When the reaction AlCl3(py)2* + 3 H* (on O) → Al vacancy holding 3 H + AlCl3(py)2(g) (py = pyridine) at a top Al atom (originally bonded to 3 O) on bare a-Al2O3 slab (in-plane supercell area: 1.11 nm2) is calculated with RPBE//r²SCAN+rVV10 (remark: not checked against measurements; a state may be metastable; crowded by its periodic images; one patch of a glass that a learned potential made), the energy required for desorption of the etch product is 0.12 eV.
We ran HSE06-D3(BJ)//r²SCAN+rVV10 on the reaction Hf(HCOO)* + 3 F* → Hf vacancy + HfF3(HCOO)(g) at a top Hf atom (originally bonded to 6 F) on HfF4 (amorphous) (in-plane supercell area: 1.39 nm2) (remark: not checked against measurements; one site of one small amorphous model) and found that its energy required for desorption of the etch product is 3.25 eV.